First-principles data

* orthorhombic chromium orthovanadate in Cmcm, start: r²SCAN: spin-polarised G₀W₀@r2SCAN lowest empty d level relative to the conduction band minimum (G0W0 on top of r²SCAN) 0.00 eV
* BaSrFe4O8 in P-31m, start: r²SCAN: spin-polarised G₀W₀@r2SCAN lowest empty d level relative to the conduction band minimum (G0W0 on top of r²SCAN) 0.00 eV